Crystal	Symmetry	Theory	Result
Pd2Cu5Zn	Pbam	DFT (r2SCAN)	unscreened plasma energy of free electrons 5.97 eV; least unscreened plasma energy over polarisations 5.90 eV; plasmonic quality −ε1/ε2 at 633 nm 0.91; sunlight absorbed by an opaque piece 30 %; daylight through a 10 nm film 30 %; width of hyperbolic range 0.00 eV
Zr4Rh3Pt	Pm	DFT (r2SCAN)	unscreened plasma energy of free electrons 3.14 eV; least unscreened plasma energy over polarisations 2.93 eV; lowest plasmon 14.50 eV; sunlight absorbed by an opaque piece 45 %; daylight through a 10 nm film 22 %; width of hyperbolic range 0.00 eV
Co$_5$Ni$_3$	I-4m2	DFT (r2SCAN)	unscreened plasma energy of free electrons 6.66 eV; least unscreened plasma energy over polarisations 6.45 eV; lowest plasmon 12.05 eV; plasmonic quality −ε1/ε2 at 633 nm 0.46; sunlight absorbed by an opaque piece 29 %; daylight through a 10 nm film 20 %
B$_2$Mn$_2$Sc	I4/mmm	DFT (r2SCAN)	unscreened plasma energy of free electrons 3.77 eV; least unscreened plasma energy over polarisations 2.32 eV; lowest plasmon 18.92 eV; sunlight absorbed by an opaque piece 46 %; daylight through a 10 nm film 15 %; width of hyperbolic range 0.00 eV
B$_{10}$CoLa$_2$	Pbam	DFT (r2SCAN)	unscreened plasma energy of free electrons 2.96 eV; least unscreened plasma energy over polarisations 2.57 eV; lowest plasmon 16.74 eV; sunlight absorbed by an opaque piece 59 %; daylight through a 10 nm film 36 %; width of hyperbolic range 0.00 eV
CoScZnZr	F-43m	DFT (r2SCAN)	unscreened plasma energy of free electrons 3.77 eV; lowest plasmon 14.23 eV; plasmonic quality −ε1/ε2 at 633 nm 0.07; sunlight absorbed by an opaque piece 48 %; daylight through a 10 nm film 30 %; mean interband ε2 from 800 to 2500 nm 28
BaAg4Ge	Cmcm	DFT (r2SCAN)	unscreened plasma energy of free electrons 2.81 eV; least unscreened plasma energy over polarisations 2.38 eV; lowest plasmon 8.76 eV; plasmonic quality −ε1/ε2 at 633 nm 0.44; sunlight absorbed by an opaque piece 41 %; daylight through a 10 nm film 33 %
BiGa$_4$In$_2$	P2/m	DFT (r2SCAN)	unscreened plasma energy of free electrons 8.24 eV; least unscreened plasma energy over polarisations 5.85 eV; lowest plasmon 12.68 eV; plasmonic quality −ε1/ε2 at 633 nm 1.6; sunlight absorbed by an opaque piece 13 %; daylight through a 10 nm film 11 %
AsHfSbTi	P-3m1	DFT (r2SCAN)	unscreened plasma energy of free electrons 2.35 eV; least unscreened plasma energy over polarisations 1.94 eV; lowest plasmon 18.32 eV; sunlight absorbed by an opaque piece 48 %; daylight through a 10 nm film 27 %; width of hyperbolic range 0.00 eV
CuHfSn$_2$	P4/nmm	DFT (r2SCAN)	unscreened plasma energy of free electrons 4.69 eV; least unscreened plasma energy over polarisations 3.85 eV; lowest plasmon 14.44 eV; sunlight absorbed by an opaque piece 42 %; daylight through a 10 nm film 19 %; width of hyperbolic range 0.00 eV
AgPt$_2$Sn	Fm-3m	DFT (r2SCAN)	unscreened plasma energy of free electrons 7.86 eV; lowest plasmon 16.77 eV; plasmonic quality −ε1/ε2 at 633 nm 0.60; sunlight absorbed by an opaque piece 32 %; daylight through a 10 nm film 46 %; mean interband ε2 from 800 to 2500 nm 4.1
Al$_4$ScTa$_2$	I4/mmm	DFT (r2SCAN)	unscreened plasma energy of free electrons 3.90 eV; least unscreened plasma energy over polarisations 3.82 eV; lowest plasmon 17.10 eV; sunlight absorbed by an opaque piece 46 %; daylight through a 10 nm film 23 %; width of hyperbolic range 0.00 eV
Mg$_3$Rh$_3$Sb	R-3m	DFT (r2SCAN)	unscreened plasma energy of free electrons 3.32 eV; lowest plasmon 16.43 eV; plasmonic quality −ε1/ε2 at 633 nm 0.09; sunlight absorbed by an opaque piece 42 %; daylight through a 10 nm film 23 %; width of hyperbolic range 0.00 eV
CoRh$_3$	Pm-3m	DFT (r2SCAN)	unscreened plasma energy of free electrons 6.98 eV; lowest plasmon 8.78 eV; plasmonic quality −ε1/ε2 at 633 nm 0.80; sunlight absorbed by an opaque piece 21 %; daylight through a 10 nm film 12 %; mean interband ε2 from 800 to 2500 nm 75
Ac$_2$C$_2$I	C2/c	r²SCAN+rVV10	unscreened plasma energy of free electrons 2.60 eV; least unscreened plasma energy over polarisations 0.53 eV; lowest plasmon 10.42 eV; sunlight absorbed by an opaque piece 57 %; daylight through a 10 nm film 39 %; width of hyperbolic range 0.60 eV
Ca$_2$Ga$_7$Pd	P-4m2	DFT (r2SCAN)	unscreened plasma energy of free electrons 5.02 eV; least unscreened plasma energy over polarisations 3.32 eV; lowest plasmon 13.41 eV; plasmonic quality −ε1/ε2 at 633 nm 0.02; sunlight absorbed by an opaque piece 38 %; daylight through a 10 nm film 16 %
Y3Pd4Al2	C2/m	DFT (r2SCAN)	unscreened plasma energy of free electrons 3.90 eV; least unscreened plasma energy over polarisations 2.79 eV; lowest plasmon 12.37 eV; plasmonic quality −ε1/ε2 at 633 nm 0.61; sunlight absorbed by an opaque piece 37 %; daylight through a 10 nm film 40 %
D024 Pd$_3$Th	-	DFT (r2SCAN)	unscreened plasma energy of free electrons 3.11 eV; lowest plasmon 10.95 eV; sunlight absorbed by an opaque piece 54 %; daylight through a 10 nm film 22 %; width of hyperbolic range 0.00 eV; mean interband ε2 from 800 to 2500 nm 12
Au$_2$SnTe$_3$	Imm2	r²SCAN+rVV10	unscreened plasma energy of free electrons 1.53 eV; least unscreened plasma energy over polarisations 1.18 eV; lowest plasmon 12.75 eV; sunlight absorbed by an opaque piece 62 %; daylight through a 10 nm film 42 %; width of hyperbolic range 0.00 eV
ordered Hf$_{0.5}$Zr$_{0.5}$	Pmma	DFT (r2SCAN)	unscreened plasma energy of free electrons 4.06 eV; least unscreened plasma energy over polarisations 3.91 eV; lowest plasmon 16.68 eV; sunlight absorbed by an opaque piece 40 %; daylight through a 10 nm film 16 %; width of hyperbolic range 0.00 eV
CeInRu	C2/m	DFT (r2SCAN)	unscreened plasma energy of free electrons 2.29 eV; least unscreened plasma energy over polarisations 1.70 eV; lowest plasmon 11.92 eV; sunlight absorbed by an opaque piece 49 %; daylight through a 10 nm film 25 %; width of hyperbolic range 0.00 eV
Pt$_7$Sn	Fm-3m	DFT (r2SCAN)	unscreened plasma energy of free electrons 4.35 eV; plasmonic quality −ε1/ε2 at 633 nm 0.49; sunlight absorbed by an opaque piece 29 %; daylight through a 10 nm film 19 %; mean interband ε2 from 800 to 2500 nm 75
Cs$_4$H$_6$Pt	Im-3m	r²SCAN+rVV10	unscreened plasma energy of free electrons 1.85 eV; lowest plasmon 1.10 eV; width of clear window above plasmon 0.00 eV; plasmonic quality −ε1/ε2 at 633 nm 0.04; sunlight absorbed by an opaque piece 78 %; daylight through a 10 nm film 95 %
IrMoZn	P4mm	DFT (r2SCAN)	unscreened plasma energy of free electrons 5.26 eV; least unscreened plasma energy over polarisations 3.53 eV; lowest plasmon 14.14 eV; sunlight absorbed by an opaque piece 39 %; daylight through a 10 nm film 11 %; width of hyperbolic range 0.00 eV